Simulation summary

At the r2SCAN level, AlB2-type UB2 (remark: the magnetic order is undecided) shows a largest atomic moment of 1.02 μB, a magnetisation of 0.42 T, a size of the spin polarisation at Fermi level of 20 % and a lead of parallel spins over the best other order of 2 meV per magnetic atom.
According to r2SCAN, orthorhombic Gd2MgO4 [#62] has a density of 6.47 g/cm³, an energy above competing phases of 100 meV/atom and a cohesive energy of 6.42 eV/atom.
At the r2SCAN level, a (100)-oriented surface of monoclinic Sr10Ni5O19 [#12] shows a work function of 3.51 eV.
According to r²SCAN+rVV10, the (11-21) surface of Cs2SrCdI6 [P-3m1] has a surface energy of 0.21 J/m2.